DFT results

Hf₃Si₂ (P4/mbm), dilute B_Si | DFT (r2SCAN) (remark: with a chemical potential of -1.33 eV for the replaced atom) | impurity solution energy relative to its pure element: -0.05 eV
β1-Cu3Al (Fm-3m), dilute Bi solute | DFT (r2SCAN) (remark: it replaces Al; with a chemical potential of -0.61 eV for the replaced atom) | impurity solution energy relative to its pure element: 2.01 eV
hcp Ru (P63/mmc), dilute Ti solute | DFT (r2SCAN) (remark: it replaces Ru) | impurity solution energy relative to its pure element: -1.04 eV | solution energy E_sol at solute saturation: 0.63 eV | volume change ΔV: 1.8 Å³ per solute atom | binding energy Eb of the most strongly bound adjacent solute–vacancy pair: 0.14 eV
HfAl₄C₄ (P3̄m1), dilute Co dopant | DFT (r2SCAN) (remark: it replaces Al; with a chemical potential of -0.39 eV for the replaced atom) | impurity solution energy relative to its pure element: 1.91 eV
CePd₂Si₂ (I4/mmm), dilute Ni dopant | DFT (r2SCAN) (remark: it replaces Pd; with a chemical potential of -1.18 eV for the replaced atom) | impurity solution energy relative to its pure element: -0.68 eV
V2C (P-3m1), dilute Te solute | DFT (r2SCAN) (remark: it replaces V; with a chemical potential of -0.28 eV for the replaced atom) | impurity solution energy relative to its pure element: 4.30 eV
Nb3Se4 (P63/m), dilute Mo solute | DFT (r2SCAN) (remark: it replaces Nb; with a chemical potential of -0.83 eV for the replaced atom) | impurity solution energy relative to its pure element: 0.09 eV
ditungsten nitride (P6₃/mmc), dilute Ta_W | DFT (r2SCAN) (remark: with a chemical potential of 0.0 eV for the replaced atom) | impurity solution energy relative to its pure element: -0.86 eV
SRO (Pnma), dilute Ag dopant | DFT (r2SCAN) (remark: it replaces Sr; with a chemical potential of -5.52 eV for the replaced atom) | impurity solution energy relative to its pure element: 0.81 eV
ThSi2-type yttrium disilicide (I4₁/amd), dilute Rh dopant | DFT (r2SCAN) (remark: it replaces Si; with a chemical potential of 0.0 eV for the replaced atom) | impurity solution energy relative to its pure element: -3.08 eV
Zr6CoGa2 (P-62m), dilute Ge solute | DFT (r2SCAN) (remark: it replaces Ga; with a chemical potential of -1.59 eV for the replaced atom) | impurity solution energy relative to its pure element: -2.25 eV
zeta-dimanganese nitride (Pbcn), dilute B_N | DFT (r2SCAN) (remark: with a chemical potential of -1.41 eV for the replaced atom) | impurity solution energy relative to its pure element: 0.23 eV
D03-ordered Fe₃Co, dilute Sn dopant | DFT (r2SCAN) (remark: it replaces Co; with a chemical potential of -0.46 eV for the replaced atom) | impurity solution energy relative to its pure element: 0.77 eV